Calculated properties

According to r2SCAN+rVV10, a (010)-oriented surface of CaSn2O3 (calcium tin oxide) (Pnma, No. 62) has a surface energy γ of 0.21 J m⁻².
At the r2SCAN+rVV10 level, stannite-type Cu2HgSiTe4(001) (remark: may be polar) shows a surface energy γ of 0.92 J m⁻².
According to DFT-r2SCAN, the (201) surface of MgAg6Sn (Pmm2) has a surface energy γ of 0.77 J m⁻².
At the r2SCAN+D4 level, ordered Bi2Te2.5S0.5(20-1) (Cm, No. 8) shows a surface energy γ of 0.36 J m⁻².